When Ru: the Ru(0001) surface with 1 C and 3 O added, structure 6add01 is calculated with PBEsol, the net change in energy since the start is -0.37 eV.